Computed values

rhombohedral Co4 Mn1 Ti3 (R$\bar{3}$m, no. 166) by r²SCAN, with a core hole -> average Co 2p3/2 binding energy (core-hole method) 778.79 eV, site-to-site spread in Co 2p3/2 binding energy (max − min) 0.02 eV